Computed values

Task: estimate the r2SCAN result for spurrite (Ca5Si2O11C).
Answer: elastic constant (C11) 174 GPa, elastic constant (C12) 35.9 GPa, elastic constant (C13) 61.9 GPa, elastic constant (C22) 145 GPa, elastic constant (C23) 41.5 GPa and elastic constant (C33) 168 GPa

Task: estimate the r2SCAN result for Sn3RhSr3 in C2/m.
Answer: elastic constant (C11) 64.8 GPa, elastic constant (C12) 28.5 GPa, elastic constant (C13) 27.2 GPa, elastic constant (C22) 81.0 GPa, elastic constant (C23) 32.5 GPa and elastic constant (C33) 81.8 GPa

Task: estimate the r2SCAN result for PdTi6Ge in Pm-3.
Answer: elastic constant (C11) 231 GPa, elastic constant (C12) 89.6 GPa and elastic constant (C44) 57.1 GPa

Task: estimate the r2SCAN+rVV10 result for Y4SiTeSe2 in P2/m.
Answer: elastic constant (C44) 61.9 GPa, elastic constant (C55) 59.6 GPa, elastic constant (C66) 48.7 GPa, elastic constant (C15) -19.7 GPa, elastic constant (C25) 20.8 GPa and elastic constant (C35) 2.6 GPa

Q: What does r2SCAN+U give for Ni3Fe4(PO4)6 in P-1?
A: The elastic constant (C11) is 293 GPa, the elastic constant (C12) is 80.8 GPa, the elastic constant (C13) is 65.4 GPa, the elastic constant (C22) is 208 GPa, the elastic constant (C23) is 78.4 GPa and the elastic constant (C33) is 159 GPa.

Q: What does r2SCAN+U+rVV10 give for Ni(NO3)2·4H2O in P-1?
A: The elastic constant (C11) is 40.7 GPa, the elastic constant (C12) is 24.8 GPa, the elastic constant (C13) is 20.5 GPa, the elastic constant (C22) is 87.3 GPa, the elastic constant (C23) is 32.4 GPa and the elastic constant (C33) is 37.3 GPa.

Q: What does r2SCAN+U give for NiMg14CaO16 in Pmmm?
A: The elastic constant (C44) is 142 GPa, the elastic constant (C55) is 139 GPa and the elastic constant (C66) is 140 GPa.

Q: What does r2SCAN+rVV10 give for In2Te3 in C2/m?
A: The elastic constant (C46) is 2.2 GPa.

Task: estimate the r2SCAN+rVV10 result for C15H12N4OS in P-1.
Answer: elastic constant (C11) 20.1 GPa, elastic constant (C12) 7.1 GPa, elastic constant (C13) 6.9 GPa, elastic constant (C22) 27.4 GPa, elastic constant (C23) 10.4 GPa and elastic constant (C33) 39.8 GPa

Q: What does r2SCAN+rVV10 give for C8H12CdN8O4 in P21/c?
A: The elastic constant (C11) is 32.9 GPa, the elastic constant (C12) is 16.3 GPa, the elastic constant (C13) is 39.3 GPa, the elastic constant (C22) is 28.6 GPa, the elastic constant (C23) is 19.8 GPa and the elastic constant (C33) is 92.8 GPa.

Task: estimate the r2SCAN result for Y5Sc4Mg in P2/m.
Answer: elastic constant (C44) 33.7 GPa, elastic constant (C55) 36.3 GPa, elastic constant (C66) 34.6 GPa, elastic constant (C15) 3.2 GPa, elastic constant (C25) -5.2 GPa and elastic constant (C35) -2.2 GPa

Q: What does r2SCAN give for GaVIr2 in P4/mmm?
A: The elastic constant (C11) is 487 GPa, the elastic constant (C12) is 105 GPa, the elastic constant (C13) is 200 GPa, the elastic constant (C33) is 364 GPa, the elastic constant (C44) is 131 GPa and the elastic constant (C66) is 95.7 GPa.

Task: estimate the r2SCAN result for Tb5S7 in C2/m.
Answer: elastic constant (C46) -1.8 GPa

Q: What does r2SCAN give for Al2Au2MgLa in P-3m1?
A: The elastic constant (C11) is 173 GPa, the elastic constant (C12) is 81.3 GPa, the elastic constant (C13) is 47.9 GPa, the elastic constant (C33) is 124 GPa, the elastic constant (C44) is 35.6 GPa and the elastic constant (C14) is -1.3 GPa.

Q: What does r2SCAN give for Ho2CuS2O14Te2 in P-1?
A: The elastic constant (C45) is 6.4 GPa, the elastic constant (C46) is -3.3 GPa and the elastic constant (C56) is 2.4 GPa.

Task: estimate the r2SCAN result for InAlN2 in Pna21.
Answer: elastic constant (C11) 298 GPa, elastic constant (C12) 126 GPa, elastic constant (C13) 94.3 GPa, elastic constant (C22) 297 GPa, elastic constant (C23) 103 GPa and elastic constant (C33) 323 GPa

Task: estimate the r2SCAN+rVV10 result for C14H11ClF3N in P-1.
Answer: elastic constant (C44) 8.5 GPa, elastic constant (C55) 13.0 GPa, elastic constant (C66) 11.4 GPa, elastic constant (C14) -6.8 GPa, elastic constant (C15) 8.0 GPa and elastic constant (C16) -9.3 GPa

Task: estimate the r2SCAN+U result for Ba3CoMn2O9 in C2/m.
Answer: elastic constant (C11) 221 GPa, elastic constant (C12) 74.6 GPa, elastic constant (C13) 52.6 GPa, elastic constant (C22) 220 GPa, elastic constant (C23) 53.4 GPa and elastic constant (C33) 282 GPa

Task: estimate the r2SCAN result for CoNi2Ga4 in I4/mmm.
Answer: elastic constant (C11) 208 GPa, elastic constant (C12) 110 GPa, elastic constant (C13) 132 GPa, elastic constant (C33) 189 GPa, elastic constant (C44) 99.0 GPa and elastic constant (C66) 89.2 GPa

Q: What does r2SCAN give for Rb2Sr2C3O9 in I213?
A: The elastic constant (C11) is 89.4 GPa, the elastic constant (C12) is 24.8 GPa and the elastic constant (C44) is 14.9 GPa.

Task: estimate the r2SCAN result for Au3SrSi in P4/nmm.
Answer: elastic constant (C11) 102 GPa, elastic constant (C12) 72.0 GPa, elastic constant (C13) 83.1 GPa, elastic constant (C33) 132 GPa, elastic constant (C44) 33.8 GPa and elastic constant (C66) 47.5 GPa

Task: estimate the r2SCAN result for Cu4La2AsP3 in P-4m2.
Answer: elastic constant (C11) 153 GPa, elastic constant (C12) 82.8 GPa, elastic constant (C13) 82.8 GPa, elastic constant (C33) 168 GPa, elastic constant (C44) 62.8 GPa and elastic constant (C66) 29.7 GPa

Task: estimate the r2SCAN result for Ba3MgPt2O9 in P63/mmc.
Answer: elastic constant (C11) 198 GPa, elastic constant (C12) 73.2 GPa, elastic constant (C13) 68.6 GPa, elastic constant (C33) 209 GPa and elastic constant (C44) 32.9 GPa

Task: estimate the r2SCAN+rVV10 result for Mg2Ba3Sb4 in C2/m.
Answer: elastic constant (C11) 68.9 GPa, elastic constant (C12) 19.3 GPa, elastic constant (C13) 16.9 GPa, elastic constant (C22) 63.7 GPa, elastic constant (C23) 30.8 GPa and elastic constant (C33) 60.4 GPa